DFT results

Task: estimate the r²SCAN+D3(BJ) result for a neutral Ar interstitial in lanthanum tin iodide La$_{2}$SnI$_{2}$ [P$\bar{3}$m1] (35-atom supercell, referenced to the pure elements).
Answer: defect formation energy 0.85 eV

Q: What does DFT (r2SCAN) give for Cd-site Pb in tetragonal copper cadmium germanium selenide (substituted fraction x = 1/4)?
A: The computed HOMO-LUMO gap is 0.000 eV.

Q: What does r²SCAN+SOC give for a neutral Ag vacancy (next to 8 Ag and 4 Pd) in Pd-Ag compound Pd$_{2}$Ag$_{5}$ [P$\bar{1}$] (28-atom supercell)?
A: The mean density of states in a window of roughly ±0.4 eV centred on E$_{F}$ is 0.274 states/eV per atom.

Task: estimate the N12 result for the (110) surface of AuCu2 [I4/mmm] (8.6 Å film).
Answer: vacuum work function 4.53 eV

Q: What does BLYP give for the (110) surface plane of Lu-Ir compound Lu$_{5}$Ir$_{2}$ [C2/c] (d$_{slab}$ = 11.6 Å)?
A: The computed energy gap is 0.00 eV.

Task: estimate the r²SCAN+rVV10 result for the (110) surface of Hf2TiNi [P4/mmm] (4.4 Å film).
Answer: vacuum work function 3.98 eV

Task: estimate the PBE0 result for O-site S (site 1 of 2) in chromyl fluoride (CrO$_{2}$F$_{2}$) [P2$_{1}$/c] (substituted fraction x = 1/16) (remark: doubtful: a label or description may not fit the structure that was computed).
Answer: computed maximum gap around the Fermi energy 3.294 eV and computed HOMO-LUMO gap 3.294 eV

Task: estimate the DFT-PBEsol result for Au-site Ga in Au-Al compound AuAl [Pnma] (doped with 25% gallium) (remark: doubtful: the cells may differ in a second way, such as a distortion that only some of them made, so their differences needn't come from the stated change).
Answer: mean density of states in a window of roughly ±0.4 eV centred on E$_{F}$ 0.269 states/eV per atom

Task: estimate the SCAN result for the (001) surface plane of Al$_{2}$Ge$_{2}$O$_{7}$ [C2/c] (d$_{slab}$ = 9.1 Å).
Answer: IP 8.31 eV

Task: estimate the SCAN+rVV10 result for the hafnium copper silicide Hf$_{4}$CuSi [P4/mcc].
Answer: mean density of states in a window of roughly ±0.4 eV centred on E$_{F}$ 0.925 states/eV per atom

Task: estimate the DFT (LDA) result for In-site Pb (site 2 of 2) in zinc indium selenide Zn$_{3}$In$_{2}$Se$_{6}$ [R3] (substituted fraction x = 1/6) (remark: doubtful).
Answer: net spin magnetization integrated over the cell 0.227 μ_B and largest local magnetic moment (spin contribution) 0.044 μ_B

Q: What does DFT (LDA) give for the (010) surface plane of ordered In$_{0.6}$Ga$_{0.4}$As$_{0.8}$Sb$_{0.2}$ [Cm] (d$_{slab}$ = 4.2 Å) (remark: doubtful: it includes the strain energy of another functional's geometry)?
A: The surface energy σ is 0.56 J/m2.

Q: What does HSE03 give for the (110) surface plane of Pd-Ni compound PdNi$_{4}$ [I4/m] (d$_{slab}$ = 4.0 Å)?
A: The mean density of states in a window of roughly ±0.2 eV centred on E$_{F}$ is 0.298 states/eV per atom, the spin polarization ratio near the Fermi energy is -11.70 % and the largest local magnetic moment (spin contribution) is 1.030 μ_B.

Q: What does DD-PBE0 give for a neutral F vacancy (next to 1 Mg and 1 Mn) in MgMn2P2O8F2 [P1] (30-atom cell)?
A: The net spin magnetization integrated over the cell is 17 μ_B and the largest local magnetic moment (spin contribution) is 4.564 μ_B.

Q: What does DFT-PBEsol give for the (100) surface plane of La$_{2}$ScTe$_{2}$S$_{2}$ [I4/mmm] (d$_{slab}$ = 9.5 Å)?
A: The computed energy gap is 0.00 eV.

Task: estimate the vdW-DF-C09 result for the (100) surface plane of rubidium silver oxide RbAgO$_{2}$ [C2/c] (d$_{slab}$ = 13.1 Å).
Answer: E$_{vac}$ − E$_{CBM}$ 3.12 eV